First-principles data

Compound  Symmetry  System  Method  Ionization potential (IP) [eV]
CaTi2WO8  C2/m  (110) surface, 14.1 Å film  r²SCAN  7.9